First-principles data

- Ta<sub>2</sub>RuH [No. 71]: rev-vdW-DF2 total magnetic moment per atom 0.00 Bohr magnetons per atom
- Ga<sub>2</sub>SnBi<sub>2</sub> [No. 139]: r²SCAN+rVV10 total magnetic moment per atom 0.00 Bohr magnetons per atom